First-principles data

At the DD-PBE0 on HSE06 geometries level, a molybdenum-on-indium substitution in bixbyite indium oxide (Ia3̄) (defect charge +1, spin quantum number 1, In lattice site coordinated to 6 O, ⟨d⟩ = 2.19 Å, point symmetry approx. C2) shows a total spin-up minus spin-down population of the In atoms of 0.06 electrons, a total spin-up minus spin-down population of the Mo atoms of 1.62 electrons and a total spin-up minus spin-down population of the O atoms of 0.32 electrons. At the PBEsol on HSE06 geometries level, O on P's site next to a vacancy of In in zinc-blende InP (F-43m) (charge -1, spin 1/2, about Cs symmetry) shows a total spin-up minus spin-down population of the In atoms of 0.06 electrons, a total spin-up minus spin-down population of the O atoms of 0.00 electrons and a total spin-up minus spin-down population of the P atoms of 0.93 electrons.